1. tetragonal NbCrC in P4/nmm: LAK electronic DOS in a window of about ±0.2 eV centered on the Fermi energy 0.520 states/eV per atom
2. monoclinic Li4NiPdAs4 in C2/m: revPBE electronic DOS in a window of about ±0.2 eV centered on the Fermi energy 0.191 states/eV per atom
3. orthorhombic Sc2GaAl in Cmmm: PBE electronic DOS in a window of about ±0.2 eV centered on the Fermi energy 0.594 states/eV per atom, Fermi-surface average of vF 3.137 10⁵ m/s
4. Fe3CoB4 in Pm: PW91 electronic DOS in a window of about ±0.2 eV centered on the Fermi energy 0.692 states/eV per atom, near-EF spin polarization -73.65 %, largest single-site spin moment (m_max) 1.225 Bohr magnetons
5. hexagonal NbRu2 in P6422, under 4.5 GPa: revTPSS electronic DOS in a window of about ±0.2 eV centered on the Fermi energy 1.213 states/eV per atom
6. trigonal TiMoN2 in P-3m1: AM05 (remark: doubtful) electronic DOS in a window of about ±0.2 eV centered on the Fermi energy 0.283 states/eV per atom
7. trigonal Sn2SSe2Te in P3m1, -1% isotropic strain within the (0001) plane: PBEsol+D3(BJ) electronic DOS in a window of about ±0.2 eV centered on the Fermi energy 0.225 states/eV per atom
8. Pb3Si5 in Amm2, on the lattice of Sn3Si5: PW91 electronic DOS in a window of about ±0.2 eV centered on the Fermi energy 0.154 states/eV per atom
9. Cd2FeO6, sheet: vdW-DF-cx (remark: doubtful: the run may have ended in a false, metastable or unconverged electronic or spin state) electronic DOS in a window of about ±0.2 eV centered on the Fermi energy 1.065 states/eV per atom, near-EF spin polarization -4.56 %, largest single-site spin moment (m_max) 2.289 Bohr magnetons
10. W2Ti2Si3Ge in Pmm2, +2% biaxial strain in the (010) plane: PBEsol electronic DOS in a window of about ±0.2 eV centered on the Fermi energy 0.446 states/eV per atom, E(ε) − E(0) 8.570 meV atom⁻¹, average in-plane stress (tensile positive) 4.506 GPa
11. hexagonal NbCu in P-6m2: PBE electronic DOS in a window of about ±0.2 eV centered on the Fermi energy 0.788 states/eV per atom, Fermi-surface average of vF 5.105 10⁵ m/s
12. orthorhombic CoNiSi2 in Pmn21, (100) in-plane biaxial strain of +2%, no out-of-plane cell relaxation: PBE electronic DOS in a window of about ±0.2 eV centered on the Fermi energy 0.390 states/eV per atom, average in-plane stress (tensile positive) 7.416 GPa
13. tetragonal ZrMoTe8 in P422: PBE electronic DOS in a window of about ±0.2 eV centered on the Fermi energy 0.290 states/eV per atom
14. tetragonal MnFeCo3Ni3 in P-4m2, under 12 GPa: PBEsol electronic DOS in a window of about ±0.2 eV centered on the Fermi energy 1.155 states/eV per atom, near-EF spin polarization 12.72 %, largest single-site spin moment (m_max) 2.464 Bohr magnetons
15. rock salt titanium mononitride in Fm-3m: LDA electronic DOS in a window of about ±0.2 eV centered on the Fermi energy 0.404 states/eV per atom, Fermi-surface average of vF 7.299 10⁵ m/s
16. CsCl-type IrAl: r²SCAN (remark: doubtful) electronic DOS in a window of about ±0.2 eV centered on the Fermi energy 0.232 states/eV per atom, Fermi-surface average of vF 5.044 10⁵ m/s
17. rhombohedral HfZr2V2N5 in R-3m, (11-20) in-plane biaxial strain of +4.5%, no out-of-plane cell relaxation: PBEsol electronic DOS in a window of about ±0.2 eV centered on the Fermi energy 0.573 states/eV per atom, E(ε) − E(0) 77.00 meV atom⁻¹, average in-plane stress (tensile positive) 23.90 GPa
18. TaN in P63/mmc: PBE electronic DOS in a window of about ±0.2 eV centered on the Fermi energy 0.268 states/eV per atom, Fermi-surface average of vF 4.738 10⁵ m/s, total energy with respect to the P-62m structure 245.6 meV atom⁻¹
19. Hf2Zr in P-3m1, at 1 GPa: AM05 electronic DOS in a window of about ±0.2 eV centered on the Fermi energy 0.863 states/eV per atom
20. orthorhombic Ta2IrCo5 in Amm2, -1.2% isotropic strain within the (010) plane: PBEsol electronic DOS in a window of about ±0.2 eV centered on the Fermi energy 0.888 states/eV per atom, E(ε) − E(0) 5.988 meV atom⁻¹, average in-plane stress (tensile positive) -6.440 GPa
21. cubic Sc3GaC in Pm-3m: rev-vdW-DF2 (remark: doubtful) electronic DOS in a window of about ±0.2 eV centered on the Fermi energy 0.160 states/eV per atom
22. cubic Mg2CdPb in F-43m: r²SCAN electronic DOS in a window of about ±0.2 eV centered on the Fermi energy 0.367 states/eV per atom
23. trigonal TaNbP2 in P3m1: PBEsol (remark: doubtful) electronic DOS in a window of about ±0.2 eV centered on the Fermi energy 0.410 states/eV per atom
24. trigonal NbMoCN in P3m1: LAK electronic DOS in a window of about ±0.2 eV centered on the Fermi energy 0.285 states/eV per atom, Fermi-surface average of vF 3.773 10⁵ m/s